Calculations on a substrate-free Hf0.5Zr0.5O2 film with a thickness of 2 cation layers, cut parallel to the (100) plane of the polar Pca21 crystal (adsorbate-free, polar axis c, Hf and Zr ordered in alternate layers, +/− faces defined by the as-cleaved polarization) with r²SCAN+rVV10 (remark: not checked against measurements; the film left that phase as it relaxed, and what it became depends on the search) yield a cation interlayer distance d_1,2, counted from the positive polar face of 2.684 Å.
Calculations on an antipolar o-ZrO2 (211) film (Pbca, freestanding, 5 cation layers thick) (Miller indices referred to a 10.1 × 5.3 × 5.1 Å cell, under -1.5% biaxial strain, clean surfaces) with r²SCAN+rVV10 (remark: not checked against measurements) yield an out-of-plane distance between metal-ion layers 1 and 2, numbered from each free surface and averaged over the two of 3.009 Å and an out-of-plane distance between metal-ion layers 2 and 3, numbered from each free surface and averaged over the two of 3.001 Å.
With r²SCAN+rVV10, we obtain for a substrate-free HfO2 film with a thickness of 7 cation layers, cut parallel to the (110) plane of the polar Pca21 crystal (polar along c, both faces bare) (remark: not checked against measurements) a cation interlayer distance d_1,2, counted from the higher-vacuum-level face of 1.816 Å, a cation interlayer distance d_2,3, counted from the higher-vacuum-level face of 1.665 Å, a cation interlayer distance d_3,4, counted from the higher-vacuum-level face of 2.033 Å, a cation interlayer distance d_4,5, counted from the higher-vacuum-level face of 1.527 Å, a cation interlayer distance d_5,6, counted from the higher-vacuum-level face of 2.189 Å and a cation interlayer distance d_6,7, counted from the higher-vacuum-level face of 1.307 Å.